DFT results

Calculations on a neutral Si-on-Co antisite in tetragonal FeCoHfSi2 (I-4m2, no. 119) (25-atom cell) with DFT-LDA yield a N(E) within ~0.4 eV of EF of 0.572 states/eV per atom.

With TM, we obtain for a neutral vacancy on the Pd sublattice (12-fold site) in trigonal CaYPd8B2 (P-31m, no. 162) (36-atom cell) a N(E) within ~0.4 eV of EF of 0.322 states/eV per atom.

With r²SCAN, we obtain for Ti2ZnN MAX phase a N(E) within ~0.4 eV of EF of 0.494 states/eV per atom.

With DFT-LDA, we obtain for a neutral N interstitial in tetragonal Ti3Mo2Al (P4/mmm, no. 123) (24-atom cell) a N(E) within ~0.4 eV of EF of 0.933 states/eV per atom.

With GGA-PBEsol, we obtain for Ti5NbAl2C4 (P-3m1) a N(E) within ~0.4 eV of EF of 0.334 states/eV per atom, an isotropic shear modulus μ (Hill approximation) of 130.1 GPa, a Hill-averaged Young's modulus of 311.2 GPa, an elastic constant C11 of 359.4 GPa, an elastic constant C12 of 83.33 GPa and an elastic constant C13 of 90.60 GPa.

Calculations on cubic NbIr7 (Fm-3m, no. 225) with LDA+SOC yield a N(E) within ~0.4 eV of EF of 0.778 states/eV per atom.

Calculations on InGaAlSb3 (Amm2) with HSE yield a N(E) within ~0.4 eV of EF of 0.279 states/eV per atom.

Calculations on a substitutional Mg impurity at the Zn site (next to 4 Sc, 3 Zn and 4 Zr) in rhombohedral Sc2Zr3Zn2 (R3m, no. 160) (1 in 8) with BEEF-vdW (remark: doubtful: the average over energy may be far from the value at the Fermi level itself, and can even change the other way) yield a N(E) within ~0.4 eV of EF of 0.804 states/eV per atom.